orthorhombic TaNi in Cmcm | r2SCAN meta-GGA | spin polarization of the current (negative for minority spin) 0.00 % | smallest principal plasma frequency 2.82 eV | ω_p (maximum over directions) 4.02 eV | ρλ 12.3 10⁻¹⁶ Ω m² | product of bulk resistivity and mean free path along the most favourable axis 10.1 10⁻¹⁶ Ω m² | resistivity–mean free path product along the least favorable axis 19.0 10⁻¹⁶ Ω m²
Ir2GaAl in Fm-3m | r2SCAN meta-GGA | spin polarization of the current (negative for minority spin) 0.00 % | smallest principal plasma frequency 4.59 eV | ω_p (maximum over directions) 4.59 eV | ρλ 20.7 10⁻¹⁶ Ω m² | product of bulk resistivity and mean free path along the most favourable axis 20.7 10⁻¹⁶ Ω m² | resistivity–mean free path product along the least favorable axis 20.7 10⁻¹⁶ Ω m²
trigonal ScHfCuAl3 in P-3m1 | r2SCAN meta-GGA | spin polarization of the current (negative for minority spin) 0.00 % | smallest principal plasma frequency 2.19 eV | ω_p (maximum over directions) 2.73 eV | ρλ 24.9 10⁻¹⁶ Ω m² | product of bulk resistivity and mean free path along the most favourable axis 21.6 10⁻¹⁶ Ω m² | resistivity–mean free path product along the least favorable axis 35.8 10⁻¹⁶ Ω m²
orthorhombic ReIr2 in Pnma | r2SCAN meta-GGA | spin polarization of the current (negative for minority spin) 0.00 % | smallest principal plasma frequency 3.97 eV | ω_p (maximum over directions) 5.41 eV | ρλ 8.5 10⁻¹⁶ Ω m² | product of bulk resistivity and mean free path along the most favourable axis 6.3 10⁻¹⁶ Ω m² | resistivity–mean free path product along the least favorable axis 13.6 10⁻¹⁶ Ω m²